Ta₅N₆ in P6₃/mcm, hexagonal
functional: Ziman's formula (on r2SCAN's electron-phonon coupling, with PBEsol's spin-orbit correction)
phonon-limited (1/ρ)(dρ/dT) at T = 300 K: 0.402 % per K

ScHf3B8 in P6/mmm, spin-orbit: if heavy
functional: Ziman's formula (on r2SCAN's electron-phonon coupling, with PBEsol's spin-orbit correction)
phonon-limited (1/ρ)(dρ/dT) at T = 300 K: 0.507 % per K

ScHf₂ZrC₃N in R3m, rhombohedral, spin-orbit: if heavy
functional: Ziman's formula (on r2SCAN's electron-phonon coupling, with PBEsol's spin-orbit correction)
phonon-limited (1/ρ)(dρ/dT) at T = 300 K: 0.501 % per K

PdPt₂Be₆ in C222, orthorhombic, spin-orbit: if heavy
functional: Ziman's formula (on r2SCAN's electron-phonon coupling, with PBEsol's spin-orbit correction)
phonon-limited (1/ρ)(dρ/dT) at T = 300 K: 0.437 % per K

Hf₃ZrC₄ in Pm3̄m, cubic, spin-orbit: if heavy
functional: Ziman's formula (on r2SCAN's electron-phonon coupling, with PBEsol's spin-orbit correction)
phonon-limited (1/ρ)(dρ/dT) at T = 300 K: 0.509 % per K

MgHf₃B₈ in P6/mmm, hexagonal, spin-orbit: if heavy
functional: Ziman's formula (on r2SCAN's electron-phonon coupling, with PBEsol's spin-orbit correction)
phonon-limited (1/ρ)(dρ/dT) at T = 300 K: 0.523 % per K

Hf₃VB₈ in P6/mmm, hexagonal, spin-orbit: if heavy
functional: Ziman's formula (on r2SCAN's electron-phonon coupling, with PBEsol's spin-orbit correction)
phonon-limited (1/ρ)(dρ/dT) at T = 300 K: 0.466 % per K